Task: estimate the PBEsol on HSE06 geometries result for a zinc atom occupying an aluminum lattice site (Zn_Al) in α-Al₂O₃ (charge 0, spin 1/2, about C1 symmetry, nucleus: Al with 6 O at 1.85 to 1.96 Å, 1.89 Å from the atom with the most spin) (remark: not a gapped ground state in this method).
Answer: net spin on the atom (in its Voronoi cell) -0.001 electrons

Task: estimate the GGA-PBEsol result for adsorbed Ag cluster of size n = 5 on Si(111) whose top Si atoms each carry one H (prior to any reaction with the substrate) (remark: the same calculation in r2SCAN+rVV10 missed its lab check; the flat form isn't level).
Answer: energy of the heaped or upright form less the flat-lying form 0.06 eV

Task: estimate the DFT-LDA result for zb-AlN with 18.8% of the cations replaced by Ca and 6.25% of the N sites left vacant for charge compensation (unstressed, disorder represented by a single Al₃₉Ca₉N₄₅ quasirandom cell) (remark: not checked against measurements).
Answer: lattice constant a 4.499 Å

Task: estimate the B2GP-PLYP-D3(BJ)//ωB97X-D3(BJ) result for the gas-phase dissociation SiMe2(OH)2 → SiMe2(OH) + OH (remark: not checked against measurements).
Answer: bond dissociation energy at 0 K 5.69 eV

Q: What does r²SCAN+rVV10 give for a free-standing (011) slab of monoclinic (P21/c) HfO₂ with 8 cation layers (1 × (2 N replacing 3 O) per surface in a 37 Å² cell) (remark: not checked against measurements; the k-mesh can miss a band edge)?
A: The electron affinity (from the bulk band edge, mean of both faces) is 1.40 eV.

Q: What does rev-vdW-DF2 give for the reaction Mo((CH3)3CNH)(NH)* + H* → Mo(NH)* + (CH3)3CNH2* on Mo/N-terminated β-Mo2N(001) (remark: this method missed its lab check; only an estimate, as no saddle converged)?
A: The activation barrier from the separately adsorbed reactants is 2.27 eV.

Task: estimate the B2GP-PLYP-D3(BJ)//ωB97X-D3(BJ) result for gaseous ZnCl2(PH3) (name: dichloro(phosphine)zinc) (remark: not checked against measurements).
Answer: vertical ionization energy 10.30 eV, adiabatic electron affinity (the anion is in loosely held pieces) 0.80 eV and anion vertical detachment energy (the anion is in loosely held pieces) 2.51 eV

Task: estimate the transition-state theory on r²SCAN+rVV10 result for the reaction O-H* + Ru(PhEt)(Et-chd) → O-Ru(PhEt)(Et-chd·H)* (Ru(PhEt)(Et-chd) = (1-ethyl-1,4-cyclohexadiene)(ethylbenzene)ruthenium) on methylated amorphous SiO2 (a model of SiOCH), with 2.8 Si-CH3 and 1.4 OH per nm² (1.45 nm² cell, gas at 10 Pa) (remark: this method missed its lab check on sticking probabilities; a lower path may exist; one patch of a glass that a learned potential made; the product can fall back, so it assumes a further step that takes 1 s; the slab may have a lower form; with estimated vibrations).
Answer: log10 of the net rate per site in s⁻¹, ignoring competing reactions (150 °C) -10.3, log10 of the net rate per site in s⁻¹, ignoring competing reactions (250 °C) -11.4, log10 of the net rate per site in s⁻¹, ignoring competing reactions (350 °C) -12.1 and log10 of the net rate per site in s⁻¹, ignoring competing reactions (450 °C) -12.7

Q: What does RPBE on rescaled r²SCAN geometries give for carbon diffusing interstitially in TiAl₃ (space group I4/mmm) (remark: not checked against measurements)?
A: The migration barrier for diffusion in three dimensions (without zero-point energy) is 2.05 eV and the migration barrier for diffusion in three dimensions (with zero-point energy from r2SCAN) is 2.02 eV.

Q: What does rev-vdW-DF2 give for CH₄* on the N-terminated ε-TaN(101̄1) surface?
A: The shortest bond from adsorbate C to surface Ta is 2.68 Å, the shortest bond from adsorbate H to surface Ta is 2.24 Å and the longest C-H bond length within the adsorbate is 1.12 Å.

Task: estimate the PBE0-D3(BJ)//ωB97X-D3(BJ) result for the gas-phase dissociative electron attachment e⁻ + Ti(NH2) → Ti⁻ + NH2 (remark: not checked against measurements).
Answer: thermochemical threshold energy at 0 K 3.25 eV

Task: estimate the B2GP-PLYP-D3(BJ)//ωB97X-D3(BJ) result for the gas-phase dissociative ionization e⁻ + Rh(EtCp)(C2H4) → Rh(C2H4)⁺ + EtCp + 2 e⁻ (remark: not checked against measurements).
Answer: thermochemical threshold energy at 0 K 10.78 eV

Task: estimate the r²SCAN result for regular O site near the interface between amorphous InGaZnO₄ and amorphous HfO₂ on top of it (6.4 Å into the amorphous InGaZnO4 from interface 1, total charge +1, reaction: O-H → H on another O, sought towards the channel's middle) (remark: one path at one site in one model; not checked against measurements).
Answer: reverse barrier 0.35 eV

Task: estimate the ωB97X-D3(BJ) result for gaseous SiCl(OMe)3⁻ (doublet, anion of: chlorotrimethoxysilane) (remark: the ion is at best metastable).
Answer: Si-Cl distance 2.497 Å, shortest Si-O distance (center to ligand) 1.675 Å, longest Si-O distance (center to ligand) 1.707 Å, smallest Cl-Si-O angle 94 degrees, largest Cl-Si-O angle 156 degrees and smallest O-Si-O angle 98 degrees

Q: What does HSE06 on r²SCAN+rVV10 geometries give for wurtzite Ga₀.₇₅Sc₀.₂₅N doped with 12.5% Gd on the cation sites (fully relaxed, one Ga₃₀Sc₁₂Gd₆N₄₈ SQS, lowest unconstrained polarization switching pathway found for 48 f.u.) (remark: not checked against measurements)?
A: The switching barrier is 63.1 meV per formula unit.

Q: What does detailed balance with unit sticking on rev-vdW-DF2 give for Al(Me-amd)(CH3)2 adsorbed on Co(0001) (Me-amd: N,N'-dimethylacetamidinate) (remark: this method missed its lab check on binding energies)?
A: The log10 of the desorption rate constant in s⁻¹ (200 °C) is 3.8, the log10 of the desorption rate constant in s⁻¹ (300 °C) is 6.8 and the log10 of the desorption rate constant in s⁻¹ (400 °C) is 8.8.